Simulation summary

Crystal, Symmetry, Case, Theory, Typical spacing from one gallium atom to the closest other gallium atom [Å], Typical distance d(Ga–W) to the closest W atom [Å], Typical spacing from one tungsten atom to the closest other tungsten atom [Å]
W, "Im-3m, no. 229", "randomly placed Ga atoms on W sites, c = 3.0/100 per lattice site", PBEsol, 5.33, 2.74, 2.71